Calculated properties

amorphous MgAl2O4, one Kr atom, at one cell's bottleneck, centred 0.8 Å from the nearest atom of the undisturbed glass, closest contact Kr to Al 2.43 Å by transition-state theory on r²SCAN+rVV10 (remark: not checked against measurements; a learned potential made the glass; bonds of the glass change; a lower path may be missing; uncertain by an order of magnitude or more; a real film may be far more permeable) → common logarithm of that cell's permeation coefficient in mol/(m s Pa) for a dilute gas at 25 °C -113.0, common logarithm of that cell's permeation coefficient in mol/(m s Pa) for a dilute gas at 200 °C -76.6, common logarithm of that cell's permeation coefficient in mol/(m s Pa) for a dilute gas at 400 °C -58.2
glassy SnO2, one He atom, at one cell's bottleneck, in a ring of 5 Sn and 5 O atoms, centred 1.83 Å from the nearest atom of the undisturbed glass, closest contact He to O 2.13 Å by transition-state theory on r²SCAN+rVV10 (remark: not checked against measurements; a learned potential made the glass; uncertain by an order of magnitude or more; a real film may be far more permeable) → common logarithm of that cell's permeation coefficient in mol/(m s Pa) for a dilute gas at 25 °C -32.3, common logarithm of that cell's permeation coefficient in mol/(m s Pa) for a dilute gas at 200 °C -25.3, common logarithm of that cell's permeation coefficient in mol/(m s Pa) for a dilute gas at 400 °C -21.8
a-SiOCN containing 11 at.% H (Si40O40N18C10H14 cell), one NO molecule, at one cell's bottleneck, in a ring of 8 Si, 2 C, 1 N and 5 O atoms, centred 1.96 Å from the nearest atom of the undisturbed glass, closest contact N to H 2.33 Å by transition-state theory on r²SCAN+rVV10 (remark: not checked against measurements; the glass is a bond-switching model; the search can miss sites where the gas takes an electron or reacts; uncertain by an order of magnitude or more; a real film may be far more permeable) → common logarithm of that cell's permeation coefficient in mol/(m s Pa) for a dilute gas at 200 °C -23.9, common logarithm of that cell's permeation coefficient in mol/(m s Pa) for a dilute gas at 400 °C -21.4
glassy TiO2, one N2 molecule by transition-state theory on PBE0-D3(BJ) on r²SCAN+rVV10 geometries (remark: not checked against measurements; a learned potential made the glass; uncertain by an order of magnitude or more; a real film may be far more permeable; in some cells the gas only turns or shifts at the saddle, or the barrier is only a lower bound for its path, or a lower path may be missing, or one of the path's saddles is unconfirmed, so the barrier may be too low) → median log10 gas permeability over 5 cells (mol·m⁻¹·s⁻¹·Pa⁻¹, dilute limit, 25 °C) -84.4, median log10 gas permeability over 5 cells (mol·m⁻¹·s⁻¹·Pa⁻¹, dilute limit, 200 °C) -59.0, median log10 gas permeability over 5 cells (mol·m⁻¹·s⁻¹·Pa⁻¹, dilute limit, 400 °C) -46.1
glassy GeO2, one H2 molecule, at one cell's bottleneck, in a ring of 9 Ge and 9 O atoms, centred 2 Å from the nearest atom of the undisturbed glass, closest contact H to O 2.09 Å by transition-state theory on r²SCAN+rVV10 (remark: not checked against measurements; a learned potential made the glass; uncertain by an order of magnitude or more; a real film may be far more permeable) → common logarithm of that cell's permeation coefficient in mol/(m s Pa) for a dilute gas at 25 °C -24.0, common logarithm of that cell's permeation coefficient in mol/(m s Pa) for a dilute gas at 200 °C -20.0, common logarithm of that cell's permeation coefficient in mol/(m s Pa) for a dilute gas at 400 °C -18.0
glassy LaAlO3, one He atom, at one cell's bottleneck, in a ring of 2 Al, 2 La and 4 O atoms, centred 1.2 Å from the nearest atom of the undisturbed glass, closest contact He to O 2.18 Å by transition-state theory on r²SCAN+rVV10 (remark: not checked against measurements; a learned potential made the glass; bonds of the glass change; uncertain by an order of magnitude or more; a real film may be far more permeable) → common logarithm of that cell's permeation coefficient in mol/(m s Pa) for a dilute gas at 25 °C -34.2, common logarithm of that cell's permeation coefficient in mol/(m s Pa) for a dilute gas at 200 °C -26.5, common logarithm of that cell's permeation coefficient in mol/(m s Pa) for a dilute gas at 400 °C -22.6
amorphous Ga2O3, one N2 molecule, at one cell's bottleneck, in a ring of 5 Ga and 5 O atoms, centred 1.68 Å from the nearest atom of the undisturbed glass, closest contact N to O 2.17 Å by transition-state theory on r²SCAN+rVV10 (remark: not checked against measurements; a learned potential made the glass; for the intact gas, which may also react with the glass; a lower path may be missing; uncertain by an order of magnitude or more; a real film may be far more permeable) → common logarithm of that cell's permeation coefficient in mol/(m s Pa) for a dilute gas at 25 °C -90.0, common logarithm of that cell's permeation coefficient in mol/(m s Pa) for a dilute gas at 200 °C -62.6, common logarithm of that cell's permeation coefficient in mol/(m s Pa) for a dilute gas at 400 °C -48.7
glassy GeSe2, one CO molecule, single-cell bottleneck, center-to-nearest-atom distance 2.44 Å in the pristine glass, closest approach 2.87 Å between O and Se by transition-state theory on r²SCAN+rVV10 (remark: not checked against measurements; a learned potential made the glass; what the saddle joins is unconfirmed; the top is approximate, as no saddle converged; uncertain by an order of magnitude or more; a real film may be far more permeable) → common logarithm of that cell's permeation coefficient in mol/(m s Pa) for a dilute gas at 25 °C -21.8, common logarithm of that cell's permeation coefficient in mol/(m s Pa) for a dilute gas at 200 °C -19.3, common logarithm of that cell's permeation coefficient in mol/(m s Pa) for a dilute gas at 400 °C -18.0
glassy Nb2O5, one Kr atom, at one cell's bottleneck, in a ring of 7 Nb and 7 O atoms, centred 1.97 Å from the nearest atom of the undisturbed glass, closest contact Kr to O 2.72 Å by transition-state theory on r²SCAN+rVV10 (remark: not checked against measurements; a learned potential made the glass; bonds of the glass change; uncertain by an order of magnitude or more; a real film may be far more permeable) → common logarithm of that cell's permeation coefficient in mol/(m s Pa) for a dilute gas at 25 °C -64.5, common logarithm of that cell's permeation coefficient in mol/(m s Pa) for a dilute gas at 200 °C -45.9, common logarithm of that cell's permeation coefficient in mol/(m s Pa) for a dilute gas at 400 °C -36.5
amorphous SiOₓ with x = 1.75 (modelled as Si40O70), one HF molecule by transition-state theory on r²SCAN on r²SCAN+rVV10 geometries (remark: not checked against measurements; the glass is a bond-switching model; uncertain by an order of magnitude or more; a real film may be far more permeable; in some cells one of the path's saddles is unconfirmed, so the barrier may be too low) → median log10 gas permeability over 5 cells (mol·m⁻¹·s⁻¹·Pa⁻¹, dilute limit, 200 °C) -18.1, median log10 gas permeability over 5 cells (mol·m⁻¹·s⁻¹·Pa⁻¹, dilute limit, 400 °C) -17.2, median log10 gas permeability over 5 cells (mol·m⁻¹·s⁻¹·Pa⁻¹, dilute limit, 900 °C) -16.2
glassy MgSiO3, one He atom by transition-state theory on r²SCAN+rVV10 (remark: not checked against measurements; a learned potential made the glass; uncertain by an order of magnitude or more; a real film may be far more permeable) → median log10 gas permeability over 5 cells (mol·m⁻¹·s⁻¹·Pa⁻¹, dilute limit, 25 °C) -30.9, median log10 gas permeability over 5 cells (mol·m⁻¹·s⁻¹·Pa⁻¹, dilute limit, 200 °C) -24.4, median log10 gas permeability over 5 cells (mol·m⁻¹·s⁻¹·Pa⁻¹, dilute limit, 400 °C) -21.2, median log10 gas permeability over 5 cells (mol·m⁻¹·s⁻¹·Pa⁻¹, dilute limit, 900 °C) -17.8
glassy Y2O3, one N2 molecule, at one cell's bottleneck, in a ring of 4 Y and 4 O atoms, centred 1.33 Å from the nearest atom of the undisturbed glass, closest contact N to O 2.00 Å by transition-state theory on r²SCAN+rVV10 (remark: not checked against measurements; a learned potential made the glass; bonds of the glass change; the gas is partly an ion, which semilocal DFT favours; a lower path may be missing; uncertain by an order of magnitude or more; a real film may be far more permeable) → common logarithm of that cell's permeation coefficient in mol/(m s Pa) for a dilute gas at 25 °C -77.0, common logarithm of that cell's permeation coefficient in mol/(m s Pa) for a dilute gas at 200 °C -54.4, common logarithm of that cell's permeation coefficient in mol/(m s Pa) for a dilute gas at 400 °C -42.9
glassy Na2Si2O5, one H2O molecule, at one cell's bottleneck, in a ring of 1 Na, 5 Si and 6 O atoms, centred 2.21 Å from the nearest atom of the undisturbed glass, closest contact H to O 1.58 Å by transition-state theory on r²SCAN+rVV10 (remark: not checked against measurements; a learned potential made the glass; may hold only below about 10^-8 Pa; for the intact gas, which may also react with the glass; a lower path may be missing; uncertain by an order of magnitude or more; a real film may be far more permeable) → common logarithm of that cell's permeation coefficient in mol/(m s Pa) for a dilute gas at 25 °C -18.3
glassy TiSi2O6, one triplet O2 molecule by transition-state theory on r²SCAN on r²SCAN+rVV10 geometries (remark: not checked against measurements; a learned potential made the glass; the search can miss sites where the gas takes an electron or reacts; uncertain by an order of magnitude or more; a real film may be far more permeable) → median log10 gas permeability over 5 cells (mol·m⁻¹·s⁻¹·Pa⁻¹, dilute limit, 25 °C) -32.4, median log10 gas permeability over 5 cells (mol·m⁻¹·s⁻¹·Pa⁻¹, dilute limit, 200 °C) -26.2, median log10 gas permeability over 5 cells (mol·m⁻¹·s⁻¹·Pa⁻¹, dilute limit, 400 °C) -22.9, median log10 gas permeability over 5 cells (mol·m⁻¹·s⁻¹·Pa⁻¹, dilute limit, 900 °C) -19.5
amorphous Sc2O3, one Ar atom, at one cell's bottleneck, in a ring of 4 Sc and 4 O atoms, centred 1.98 Å from the nearest atom of the undisturbed glass, closest contact Ar to O 2.38 Å by transition-state theory on r²SCAN+rVV10 (remark: not checked against measurements; a learned potential made the glass; bonds of the glass change; a lower path may be missing; uncertain by an order of magnitude or more; a real film may be far more permeable) → common logarithm of that cell's permeation coefficient in mol/(m s Pa) for a dilute gas at 25 °C -103.2, common logarithm of that cell's permeation coefficient in mol/(m s Pa) for a dilute gas at 200 °C -70.4, common logarithm of that cell's permeation coefficient in mol/(m s Pa) for a dilute gas at 400 °C -53.8
glassy As2Se3, one triplet O2 molecule, single-cell bottleneck, center-to-nearest-atom distance 1.95 Å in the pristine glass, closest approach 2.74 Å between O and As by transition-state theory on r²SCAN+rVV10 (remark: not checked against measurements; a learned potential made the glass; the search can miss sites where the gas takes an electron or reacts; the top is approximate, as no saddle converged; uncertain by an order of magnitude or more; a real film may be far more permeable) → common logarithm of that cell's permeation coefficient in mol/(m s Pa) for a dilute gas at 25 °C -26.8, common logarithm of that cell's permeation coefficient in mol/(m s Pa) for a dilute gas at 200 °C -22.3, common logarithm of that cell's permeation coefficient in mol/(m s Pa) for a dilute gas at 400 °C -20.0
glassy Ta2O5, one Kr atom by transition-state theory on rev-vdW-DF2 on r²SCAN+rVV10 geometries (remark: not checked against measurements; a learned potential made the glass; uncertain by an order of magnitude or more; a real film may be far more permeable; in some cells one of the path's saddles is unconfirmed, so the barrier may be too low, or the energy may include a settling of the glass) → median log10 gas permeability over 5 cells (mol·m⁻¹·s⁻¹·Pa⁻¹, dilute limit, 25 °C) -79.6, median log10 gas permeability over 5 cells (mol·m⁻¹·s⁻¹·Pa⁻¹, dilute limit, 200 °C) -55.6, median log10 gas permeability over 5 cells (mol·m⁻¹·s⁻¹·Pa⁻¹, dilute limit, 400 °C) -43.4
glassy ZrO2, one triplet O2 molecule, at one cell's bottleneck, in a ring of 4 Zr and 4 O atoms, centred 1.43 Å from the nearest atom of the undisturbed glass, closest contact O to O 2.07 Å by transition-state theory on r²SCAN+rVV10 (remark: not checked against measurements; a learned potential made the glass; the search can miss sites where the gas takes an electron or reacts; for the intact gas, which may also react with the glass; the gas is partly an ion, which semilocal DFT favours; some of the gas's spin passes to the glass; a lower path may be missing; uncertain by an order of magnitude or more; a real film may be far more permeable) → common logarithm of that cell's permeation coefficient in mol/(m s Pa) for a dilute gas at 25 °C -78.8, common logarithm of that cell's permeation coefficient in mol/(m s Pa) for a dilute gas at 200 °C -55.6, common logarithm of that cell's permeation coefficient in mol/(m s Pa) for a dilute gas at 400 °C -43.9
glassy Zr2Al2O7, one H2 molecule by transition-state theory on r²SCAN+rVV10 (remark: not checked against measurements; a learned potential made the glass; for the intact gas, which may also react with the glass; uncertain by an order of magnitude or more; a real film may be far more permeable; in some cells one of the path's saddles is unconfirmed, so the barrier may be too low, or a lower path may be missing, or the gas reacts beyond the saddle, or the gas only turns or shifts at the saddle) → median log10 gas permeability over 5 cells (mol·m⁻¹·s⁻¹·Pa⁻¹, dilute limit, 25 °C) -54.4, median log10 gas permeability over 5 cells (mol·m⁻¹·s⁻¹·Pa⁻¹, dilute limit, 200 °C) -39.4, median log10 gas permeability over 5 cells (mol·m⁻¹·s⁻¹·Pa⁻¹, dilute limit, 400 °C) -31.8
glassy Hf2Si2O5N2, one He atom by transition-state theory on r²SCAN on r²SCAN+rVV10 geometries (remark: not checked against measurements; a learned potential made the glass; uncertain by an order of magnitude or more; a real film may be far more permeable) → median log10 gas permeability over 5 cells (mol·m⁻¹·s⁻¹·Pa⁻¹, dilute limit, 25 °C) -29.2, median log10 gas permeability over 5 cells (mol·m⁻¹·s⁻¹·Pa⁻¹, dilute limit, 200 °C) -23.4, median log10 gas permeability over 5 cells (mol·m⁻¹·s⁻¹·Pa⁻¹, dilute limit, 400 °C) -20.4, median log10 gas permeability over 5 cells (mol·m⁻¹·s⁻¹·Pa⁻¹, dilute limit, 900 °C) -17.4
silicon-rich hydrogenated amorphous silicon nitride (SiN:H) with 13% H (modelled as Si52N56H16), one NH3 molecule, at one cell's bottleneck, centred 1.74 Å from the nearest atom of the undisturbed glass, closest contact H to N 1.57 Å by transition-state theory on r²SCAN+rVV10 (remark: not checked against measurements; the glass is a bond-switching model; for the intact gas, which may also react with the glass; the gas reacts beyond the saddle; a lower path may be missing; uncertain by an order of magnitude or more; a real film may be far more permeable) → common logarithm of that cell's permeation coefficient in mol/(m s Pa) for a dilute gas at 200 °C -63.9, common logarithm of that cell's permeation coefficient in mol/(m s Pa) for a dilute gas at 400 °C -49.7